DFT results

| crystal | symmetry | theory | remark | magnetization M [μB/atom] |
|---|---|---|---|---|
| Br3 Cs1 | Pnma | r²SCAN | - | 0.00 |
| O4 Y2 | C2/m | r²SCAN+rVV10 | - | 0.00 |
| Sn1 Th1 Zr1 | P4/nmm | r²SCAN | - | 0.00 |
| Br6 Ca1 Ge2 | P-31m | r²SCAN+rVV10 | - | 0.00 |
| Mg2In | Pnma | r²SCAN | - | 0.00 |
| Cu1 Pd2 Zn1 | I-4m2 | r²SCAN | - | 0.00 |
| Fe1 Li3 O4 | Cmmm | r²SCAN+U | - | 0.00 |
| Cs2 Pd5 Se6 | R-3m | r²SCAN | - | 0.00 |
| AuGaTe2 | I-42d | PBEsol | - | 0.00 |
| O6 Rh1 Sr2 Ta1 | I4/m | r²SCAN | - | 0.00 |
| Ba3 Ca1 O12 Ti4 | I4mm | r²SCAN | - | 0.00 |
| BaSeS | Cc | r²SCAN+rVV10 | - | 0.00 |
| Be1 Si1 Sr1 | P63/mmc | r²SCAN+rVV10 | - | 0.00 |
| Ca2 Cu1 Li1 Sb4 | Pm | r²SCAN+rVV10 | - | 0.00 |
| MgTcAs | P4/nmm | r²SCAN | the magnetic order is undecided | 0.08 |
| Ge3 Lu1 O9 Rb3 | Cmcm | r²SCAN | - | 0.00 |
| Sc2Cd6SnC | R3m | r²SCAN | - | 0.00 |
| Os1 Ta1 V2 | Fm-3m | r²SCAN | - | 0.00 |
| Al1 Lu2 | Pnma | r²SCAN+rVV10 | - | 0.00 |
| As1 H1 Mg1 Ni1 | P-6m2 | r²SCAN | - | 0.00 |
| phenacite-type Ge3N4 | - | PBEsol | - | 0.00 |
| TaW2 | P-3m1 | r²SCAN | - | 0.00 |
| C2 Pd1 Rb2 | P-31m | r²SCAN+rVV10 | - | 0.00 |
| Ca1 Rh1 Si2 | Cmcm | r²SCAN | - | 0.00 |